| compound | space group | system | method | migration barrier [eV] |
|---|---|---|---|---|
| BaSiO3 | P212121 | Ba migration by the vacancy mechanism, charge: 2, path: the easiest | r²SCAN on a learned potential's paths | 0.77 |